Li2 O4 Rb2 Rh1 [C2/m] by GGA-PBEsol => energy of formation -1.41 eV per atom
Co1 Fe3 [Immm] by BEEF-vdW (remark: doubtful: it includes the strain energy of another functional's geometry) => energy of formation -0.06 eV per atom
Ag1 F6 Zr1 [Fm-3m] by DFT-LDA (remark: doubtful: it includes the strain energy of another functional's geometry) => energy of formation -2.85 eV per atom
Ta2NbIr3Ga3 [Amm2], Amm2 order with 67% unlike pairs by PET-OMat-S (machine-learned potential) => energy of formation -0.52 eV per atom
Sc3Sn [Pm-3m] by SevenNet-0 (machine-learned potential) => energy of formation -0.50 eV per atom
Hf1 Se4 Ta2 [C2/m] by r²SCAN => energy of formation -0.99 eV per atom
Mo1 Ni2 Si4 Zr1 [P4mm] by BLYP (remark: doubtful: it includes the strain energy of another functional's geometry) => energy of formation -0.29 eV per atom
Ir1 Ni3 Si5 Zr3 [R3m] by MACE-MPA-0 (machine-learned potential) => energy of formation -0.46 eV per atom
C₅H₄N₂O₃S₂ [P-1] by r2SCAN+D3(BJ)-ATM => energy of formation -0.45 eV per atom
Nb4B2GeSe [P-6m2] by RPA@r2SCAN => energy of formation -0.71 eV per atom
Ge3 Sn4 [R3c] by r²SCAN => energy of formation 0.25 eV per atom
PtTaBr6 [C2/m] by DFT-LDA (remark: doubtful: it includes the strain energy of another functional's geometry) => energy of formation -0.85 eV per atom
Ca2 Cl6 Pb1 [P-31m], P-31m order with 33% unlike pairs by PET-OMAD-S+D3(BJ) (machine-learned potential) => energy of formation -2.09 eV per atom
Sr2FeMoSe6 [Fm-3m] by r2SCAN+rVV10 (remark: doubtful: it includes the strain energy of another functional's geometry) => energy of formation -0.88 eV per atom
Bi1 H1 In1 Rb1 [P3m1] by SG4 => energy of formation -0.16 eV per atom
Bi1 Sb1 Te3 [R3m] by r2SCAN+D3(BJ) => energy of formation -0.20 eV per atom